Simulation summary

Formula; Symmetry; Theory; Result
triclinic C12H13N7O3; P-1, triclinic; r2SCAN+rVV10; "me* at 8° from [011] 5.9 m_0; me* at 23° from [01−1] 12 m_0; me* at 6° from the (100) plane normal 32 m_0"
orthorhombic LiCuThSe3; Cmcm, orthorhombic; DFT (r2SCAN); "electron effective mass along the a axis 0.71 m_0; electron m* (∥ b) 1.5 m_0; conduction-band effective mass along c 2.5 m_0"
orthorhombic LiAgMnCl4; Imma, orthorhombic; r2SCAN+U; "electron effective mass along the a axis 0.42 m_0; conduction-band effective mass along c 0.43 m_0; electron m* (∥ b) 0.45 m_0"
rhombohedral Li2Ca(CO3)2; R-3, rhombohedral; r2SCAN+rVV10; "electron eff. mass (ab plane) 2.5 m_0; conduction-band effective mass along c 2.1 m_0"